DFT results

r2SCAN on r2SCAN+rVV10 geometries gives a surface Ru atom (bonded to H and 9 Ru; level with the adsorbate-free surface's top heavy atom; one of 3 alike) beside intact adsorbed Hf(OtBu)4 on bare Ru(0001) surface (surface coverage 0.63 nm⁻²) a Ru Bader charge (ground state) of -0.02 e and a Ru Bader charge (core-hole state, incl. hole charge) of -0.29 e.